r²SCAN run on KLi6PtO6 [R-3m] finished: TC = 125 K, magnetic transition temperature (MFA) = 179 K, Curie–Weiss θ = 179 K, energy width of the spin-wave spectrum = 197 meV